First-principles data

formula, symmetry, system, theory, result
Zr3B4, Immm, -, r2SCAN+rVV10, density of states within about 0.4 eV of the Fermi level 0.419 states/eV per atom
Y₂NO, R-3m, same cell size and shape as Sc₂NO, PBEsol, resistivity from phonons at 300 K (in the basal plane) 6.146 μΩ cm; resistivity from phonons at 300 K (along c) 5.918 μΩ cm; electron-phonon coupling constant λ 0.306; electrons' mean free path at 300 K 18.12 nm
Ga₃AlN₃P, R3m, +2% biaxial strain parallel to (0001), PBEsol, "energy relative to the unstrained cell 10.58 meV/atom; mean in-plane stress, positive in tension 6.344 GPa"
NbFe₄Au, F-43m, -, MACE-MPA-0 (machine-learned potential), shear modulus (Hill average) 86.07 GPa; Young's modulus (Hill average) 222.5 GPa; elastic constant C11 274.9 GPa; elastic constant C12 130.8 GPa; elastic constant C44 96.93 GPa; Poisson's ratio (Hill average) 0.293